First-principles data

We ran PET-OMat-S (machine-learned potential) on the point defect Ge_Al in ThAl2 (No. 227) (1 out of 16) and found that its ΔE_sub is 0.04 eV.
We ran r2SCAN on the point defect V_Pd (q = 0) (site 1 of 3) in PtPd5Si3 (No. 38) (36 atoms/cell) and found that its density of states N(E) averaged over approximately EF ± 0.4 eV is 0.219 states/eV per atom.